DFT results

crystal  symmetry  case  method  remark  result
Ga4P3Sb  Cm  (010) surface, 4.0 Å film  HISS+SOC  -  theoretical direct gap E_g,dir 2.784 eV
orthorhombic Cu2SiSeTe2  Cmc21, #36  (010) surface plane, 3.5 Å film  WC  -  electron affinity χ 3.58 eV
monoclinic Ag2HgSiSe3Te  Cm, #8  -  PBEsol  without LO-TO splitting  ω_max(Γ) 391 cm^-1
rhombohedral HfZrSnS6  R3, #146  -  r²SCAN+D3(BJ)+SOC  -  hole eff. mass (directional harmonic avg.) 0.882 m_0
Au4Al3  I4/mmm  -  r²SCAN  -  D(E) averaged from about 0.4 eV below to about 0.4 eV above E_F 0.180 states/eV per atom
Fe2NiAl3  P4/mmm  Zn substituting for Al (next to 6 Al, 4 Fe and 4 Ni), 1 in 12  PBEsol  -  D(E) averaged from about 0.4 eV below to about 0.4 eV above E_F 0.808 states/eV per atom; electron spin polarization in an energy window around E_F -42.63 %; net spin magnetic moment per cell 4.269 Bohr magnetons; highest spin moment of any atom 0.697 Bohr magnetons
tetragonal RuAl8  I4/mmm, #139  (101) surface plane, 14.2 Å film  LDA  -  workfunction 4.35 eV
tetragonal Cu2ZnI4  I-42m, #121  Cd_Cu, 1 in 10  r²SCAN+D3(BJ)-ATM  -  substitution energy 0.84 eV
Ca2AuGe2  C2/m  Ti substituting for Ca (11-fold site), 1 in 12  MACE-MPA-0 (machine-learned potential)  -  substitution energy 1.54 eV
tetragonal Ta5RhPt4  P4/mmm, #123  -  r²SCAN  -  formation energy per atom -0.65 eV/atom
wolframite-type MgMoO4  -  -  HSE06  -  a-axis lattice constant 4.691 Å; b-axis length 5.699 Å; unit cell dimension c 4.871 Å; ρ 4.699 g cm⁻³; average nearest-neighbour interatomic distance 1.843 Å; angle β between the conventional lattice vectors a and c 89.84 degrees
orthorhombic Ni5Al  Cmmm, #65  Au_Ni (site 2 of 3), 1 in 30  r²SCAN  -  D(E) averaged from about 0.4 eV below to about 0.4 eV above E_F 0.827 states/eV per atom; electron spin polarization in an energy window around E_F -53.61 %; net spin magnetic moment per cell 12.77 Bohr magnetons; highest spin moment of any atom 0.535 Bohr magnetons